First-principles data

## non-crystalline In-Zn oxide of metal composition In:Zn = 1:3, In atom (bonded to 5 O; 3.58 Å from the defect) at an O vacancy with one H 3.9 Å away (charge -1; as H on metal; the missing O was bonded to 1 In and 3 Zn; the metals nearest to the vacant site are Zn at 1.5 Å, Zn at 1.7 Å, Zn at 1.8 Å, Zn at 2.6 Å and Zn at 2.9 Å)
r2SCAN results
remark: not checked against measurements; a learned potential made the glass; metals trap two of the electrons, and in HSE06 such forms are almost never as stable as charge +1; without the cell's charged background, about 0.2 eV higher per unit of positive charge; with the core hole its sign may differ
initial-state In 1s binding-energy shift (relative to its element's mean in the defect-free film): 0.23 eV
initial-state In 1s binding-energy shift (relative to the same atom without the defect): 0.04 eV

## the reaction Si(CH3)3(N(C(CH3)(NCH3))(CH3))* → Si(CH3)2(N(C(CH3)(NCH3))(CH3))* + CH3* on Co(0001)
rev-vdW-DF2 results
remark: this method missed its lab check
activation barrier from the adsorbed reactant: 0.78 eV
energy of the transition state relative to the gas-phase reactant: -0.61 eV

## trigonal silicon(IV) oxide [P3121], cleavage fracture on (01-11) planes, α-quartz structure, cut between atomic planes 0.94 Å apart, with O outermost on both sides
r2SCAN results
remark: the indices depend on the axes' setting, which may be turned 180° about c from the usual one; on a k-mesh that may miss the band edges
theoretical band gap (at a rigid opening of 1.4 Å): 1.43 eV
theoretical band gap (at a rigid opening of 1.9 Å): 0.69 eV
theoretical band gap (at a rigid opening of 2.6 Å): 0.24 eV
theoretical band gap (at a rigid opening of 3.6 Å): 0.04 eV

## Sn at the Mo(110)/TiN(111) coincidence interface with N-terminated TiN, one solute atom per 0.98 nm², matched at 14:13 surface cells, rotated by 0.8°, TiN strained by 0.2% and -2.7%
PBEsol results
remark: the same calculation in r2SCAN missed its lab check; an idealized interface, with no sites tried inside the TiN; the fracture surfaces are metastable
Rice-Wang change in the work of separation per solute atom (negative if embrittling) (solute on the TiN fracture surface): -2.67 eV

## gas-phase dissociative ionization e⁻ + Cu(nacnac)(OH2) → Cu(nacnac)⁺ + H2O + 2 e⁻, nacnac: N,N'-dimethyl-2,4-pentanediiminato
ωB97M-V//ωB97X-D3(BJ) results
remark: not checked against measurements
thermochemical threshold energy at 0 K: 6.97 eV

## isolated system of two neutral lutetium atoms, lowest electronic state found, relative to the separate atoms
scalar-relativistic r2SCAN results
remark: not checked against measurements
interaction energy (0.9 Å apart): 424.7 eV
interaction energy (1 Å apart): 251.7 eV
interaction energy (1.1 Å apart): 153.2 eV
interaction energy (1.2 Å apart): 95.91 eV
interaction energy (1.3 Å apart): 60.71 eV
interaction energy (1.4 Å apart): 38.85 eV

## cubic diamond (carbon), nearest-neighbor v_{C}–v_{C} pair, net spin 0 μB at charge +2 and 1 μB at charge +1
DD-r2SCAN results
remark: such values missed their lab check
relaxation energy (charge +2, from the geometry of charge +1): 0.11 eV
Huang Rhys factor (charge +2, from the geometry of charge +1): 1.5
effective phonon energy (charge +2, along the +2/+1 configuration coordinate): 75 meV
relaxation energy (charge +1, from the geometry of charge +2): 0.11 eV
Huang Rhys factor (charge +1, from the geometry of charge +2): 1.5
effective phonon energy (charge +1, along the +2/+1 configuration coordinate): 77 meV

## monoclinic zirconium(IV) oxide, nearest-neighbor Sr_{Zr}–F_{O} pair, charge 0, spin 1/2, on the O site with 3 Zr at a mean 2.09 Å, about C1 symmetry, nucleus: Zr with 7 O at 2.05 to 2.25 Å, 3.12 Å from the atom with the most spin
DD-PBE0 on HSE06 geometries results
remark: this charge is never the stable one; the isotropic part is numerically unsure by about 3 MHz; the isotropic part lacks core polarization
isotropic ⁹¹Zr hyperfine coupling a: 4.01 MHz

## reconstructed bare monoclinic HfO2(001) with O then replaced by 2 Cl at 2.8 per nm², recoil ejection of HfCl from the surface, kick along the outward normal to the group HfCl as a whole with ligands that it shared with its neighbours, which has 4 Hf-O, 1 Hf-Cl and 1 Cl-Hf bonds to the surface and whose Hf lies 3.39 Å below the highest atom, 1.06 nm² cell at 0 K, one trajectory after a recoil of 17.78 eV, the departing fragment being the kicked atoms with any ligands that hung on them, less any that have broken away
r2SCAN molecular dynamics results
remark: may be off, as the trajectory didn't conserve energy well
rise of the departing fragment (at 141.91 fs): 3.50 Å
rise of the departing fragment (at 174.72 fs): 4.02 Å
rise of the departing fragment (at 204.72 fs): 4.50 Å
rise of the departing fragment (at 237.72 fs): 5.04 Å
rise of the departing fragment (at 267.72 fs): 5.51 Å
rise of the departing fragment (at 305.36 fs): 6.01 Å

## amorphous InGaZnO4 with 6.9 OH per nm², C atom (bonded to 3 H and Pt; one of 3 alike) of intact adsorbed Pt(MeCp)Me3, coverage 0.86 per nm²
PBEsol ΔSCF on r2SCAN+rVV10 geometries results
remark: not checked against measurements; one small patch, and a learned potential made the glass; the surface is metastable, as it has a lower form; partly dissociated, with a bond stretched by over 18%; a bond of the surface opens
core-level C 1s binding-energy shift (relative to C bonded to 3 H and Pt in gaseous Pt(MeCp)Me3): -0.52 eV

## clean GaN(10-10) slab, surface Ga atom (bonded to 3 N, and to F of the adsorbate; 0.1 Å above the adsorbate-free surface's top heavy atom; one of 2 alike) beside reacted SF6 (split into F3S (on N), F (on N) and 2 × F (on Ga)), coverage 1.01 per nm²
r2SCAN on r2SCAN+rVV10 geometries results
remark: other products may be lower
Bader charge of Ga (ground state): 1.76 e
Bader charge of Ga (with the core hole, counting its charge): 2.10 e
range of the initial-state Ga 2p3/2 shifts over the like atoms (highest less lowest): 0.16 eV

## non-crystalline In-Zn oxide of metal composition In:Zn = 2:1, O atom (bonded to 2 In and 1 Zn; to 3 In and 1 Zn without the defect; 3.12 Å from the defect) at interstitial H (charge +1; as a hydroxyl; nearest metals In at 2.5 Å, In at 2.6 Å, Zn at 2.7 Å, In at 2.8 Å and Zn at 2.9 Å)
r2SCAN results
remark: not checked against measurements; a learned potential made the glass; without the cell's charged background, about 0.2 eV higher per unit of positive charge; with the core hole its sign may differ
initial-state O 1s binding-energy shift (relative to its element's mean in the defect-free film): -0.23 eV
initial-state O 1s binding-energy shift (relative to the same atom without the defect): -0.04 eV

## GaSb (F-43m) with Zn replacing 1.56% of the Ga atoms (2.7×10²⁰ cm⁻³), periodic array of neutral dopants, at the undoped r2SCAN+rVV10 lattice, no spin-orbit coupling
r2SCAN results
remark: not checked against measurements
number of free holes per dopant: 1

## OH-terminated amorphous Al2O3 (7.2 OH nm⁻²), C atom (bonded to H, 2 C and Mg; one of 2 alike) of adsorbed MgCp2 (with a ligand detached from its metal), coverage 0.90 per nm²
r2SCAN on r2SCAN+rVV10 geometries results
remark: one small patch, and a learned potential made the glass; the surface is metastable, as it has a lower form; partly dissociated, with a bond stretched by over 18%; a bond of the surface opens
Bader charge of C (ground state): -0.27 e
Bader charge of C (with the core hole, counting its charge): -1.30 e
adsorbate's gain of Bader electrons with the core hole (which overstates the charge transfer): 0.11
range of the initial-state C 1s shifts over the like atoms (highest less lowest): 0.08 eV

## gaseous cyclohexene, C atom (bonded to 2 H and 2 C; C-C 1.50 to 1.53 Å; one of 2 alike), isolated molecule
CCSD(T) with a fixed core hole on r2SCAN+rVV10 geometries results
core-level C 1s binding-energy shift (relative to C bonded to 4 H in gaseous CH4): -0.34 eV

## non-crystalline Ga-Zn oxide of metal composition Ga:Zn = 2:1, Zn atom (bonded to 4 O; 2.51 Å from the defect) at an O vacancy holding two H (charge +2; as one H on metal and a hydroxyl; the missing O was bonded to 2 Ga and 2 Zn; nearest metals Ga at 1.9 Å, Zn at 1.9 Å, Ga at 2.4 Å, Zn at 2.5 Å and Zn at 3.3 Å)
HSE06 on r2SCAN geometries results
remark: such values missed their lab check; a learned potential made the glass
quadrupole coupling C_Q of ⁶⁷Zn: -21.6 MHz

## Al2O3 layer on the (0001) surface of GaN, Ga atom (bonded to 1 H at 1.66 Å and 3 N at 1.92 to 1.94 Å; bonded to the added H; 0.9 Å into the GaN from the interface at the Ga face (0001) of GaN) at an O vacancy with added 2 H (charge +2; 0.9 Å into the amorphous Al2O3 from the interface at the Ga face (0001) of GaN) in a stack
HSE06 ΔSCF results
remark: atoms' shifts narrowly missed their lab check; one small model of the interface; the glass has partly ordered
core-level Ga 2p binding-energy shift (relative to the same atom without the defect): 0.77 eV

## amorphous Al2O3 film on amorphous InGaZn4O7, O atom (bonded to 1 Al at 1.79 Å, 2 Zn at 1.93 to 1.97 Å and 1 Mg at 2.17 Å; bonded to the added Mg; 0.5 Å into the amorphous InGaZn4O7 from the interface) at Mg on Zn's site with added H (charge +1; 2.2 Å into the amorphous InGaZn4O7 from the interface) in a stack
r2SCAN ΔSCF on HSE06 geometries results
remark: atoms' shifts narrowly missed their lab check; one small model of the interface
core-level O 1s binding-energy shift (relative to the same atom without the defect): 0.46 eV

## Σ7 (321) symmetric tilt boundary about [-111] in CsCl-type NiAl with ruthenium in place of aluminum, 1.09 solute atoms per nm²
PBEsol + Landauer transport results
remark: the same calculation in r2SCAN missed its lab check on pure metals' clean boundaries; may not be converged
specific resistance added to the clean boundary's: 0.174 fΩ m²
specific resistance: 0.884 fΩ m²
mean electron reflection probability: 48.1 %
Landauer conductance per area: 0.5442 ×10¹⁵ S/m²

## amorphous SiOₓ with x = 1.75 (modelled as Si40O70), reaction Si-Si + HBr → Si-Br + H-Si of one molecule with one Si-Si bond, at one 2.35 Å bond picked as typical, with the attacked Si bonded to 3 O and 1 Si, and the leaving Si to 3 O and 1 Si at angles of 106°, 109° and 117° to the bond
r2SCAN on r2SCAN+rVV10 geometries results
remark: not checked against measurements; the glass is a bond-switching model
energy of the molecule beside the bond before it reacts (relative to the free gas and the empty glass): 0.17 eV

## HfSiO4 [I41/amd], Fe on Hf's site, net spin 6 μB at charge 0 and 5 μB at charge -1
HISS results
remark: the spin is unsure; such values missed their lab check
vertical emission energy if radiative (electron capture at charge 0): 5.43 eV
vertical photoionization energy (hole release from charge 0): 2.78 eV

## *CH3C(CH2)NCCH3 → *CH3CNC(CH2)CH2 + *H on the Co/Si-terminated CoSi2(110) facet
rev-vdW-DF2 results
remark: this method missed its lab check; the surface itself rearranges
activation barrier from the adsorbed reactant: 0.63 eV

## cubic IrAl [Pm-3m], randomly distributed N interstitials, 11.8 per 100 lattice sites, begun on the site that a learned potential chose
r2SCAN on PBEsol geometries results
remark: the interstitials may not be on their most stable site; many interstitials left their starting site
change in energy per interstitial (if begun instead on the site that a DFT search chose): 0.05 eV

## polar Pca2₁ phase of ZrO2 with 6.25 cat.% La and 6.25 cat.% Nb, (001) film at -2% biaxial strain, one quasi-random Zr28La2Nb2O64 cell, uniform polarization reversal with oxygen crossing the cation planes, through Pbcm
HSE06 on r2SCAN+rVV10 geometries results
theoretical band gap (at the transition state): 4.7 eV